First-principles data

zeta-Fe2N-type CW₂ | DFT-PBEsol | density of states N(E) averaged over approximately E_F ± 0.4 eV 0.477 states/eV per atom
Sc2ZrCoCu2Al3 (Amm2) | HISS | calculated band gap 0.00 eV